Computed values

DFT-LDA predicts that Sr2Ba2O3 in Cmm2, orthorhombic has an ω_max(Γ) of the simulation cell of 367.0 cm⁻¹.